Simulation summary

Within DFT-PBEsol, IrSi (P63/mmc) is found to have an elastic Debye temperature θ_D of 346.2 K. Within DFT-PBEsol, YLuH2O2S2 (Pm) is found to have an enthalpy of formation of -2.11 eV atom⁻¹. Within DFT-HSE06, HgSe (P63/mmc) (remark: doubtful) is found to have a density of states within about 0.2 eV of the Fermi energy of 0.236 states/eV per atom. Mn6SSe4Te (P3m1) (on the lattice of Zn6SSe4Te) was studied in DFT-PBEsol, where its net spin moment equals 2.35 μ_B/atom. Ta2W3Mo2 (R-3m) was studied in DFT-r2SCAN, where its compression modulus equals 274 GPa. LaPtPb2Si (I4mm) (+1.2% uniaxial strain along [110]) was studied in optB88-vdW, where its theoretical bandgap equals 0.00 eV. SrGa2O4 (Pnma) (on the lattice of CaGa2O4) was studied in MN12-SX, where its theoretical bandgap equals 5.50 eV. Measurements on unstrained SrGa2O4 (phase not stated) find an optical gap of 4.7 eV (optical absorption). Within DFT (LDA), tetradymite-type Sb2SeTe2 is found to have a c44 of 30.24 GPa and a ν_VRH of 0.243. Within DFT-PBEsol, MnCr3Pt12 (Im-3m) is found to have a c44 of 125.4 GPa, a largest local spin magnetic moment μ_spin of 3.771 μB, a ν_VRH of 0.323, a polycrystalline longitudinal elastic wave velocity v_l of 4.670 km s⁻¹, a transverse acoustic velocity v_T in polycrystalline form of 2.389 km s⁻¹ and an elastic Debye temperature θ_D of 327.3 K. Within DFT-PBEsol, Mg3Y2Lu2Co2 (C2/m) (C2/m order with 75% unlike pairs) is found to have a density of states within about 0.4 eV of the Fermi energy of 0.896 states/eV per atom, a VRH shear modulus G of 25.37 GPa, an isotropic Young's modulus in the Voigt–Reuss–Hill (VRH) scheme of 65.42 GPa, a maximum zone-centre phonon frequency ω_max of the modelled cell of 257.9 cm^-1, a ΔE vs. P2/m order of -6.066 meV per atom and a ν_VRH of 0.289. TaSi3CGe3 (P3m1) was studied in DFT-r2SCAN, where its density of states within about 0.2 eV of the Fermi energy equals 0.264 states/eV per atom. LaInS2 (R-3m) (-1.5% biaxial strain in the (0001) plane) was studied in DFT-HSE06, where its volume per atom equals 28.5 Å³ per atom.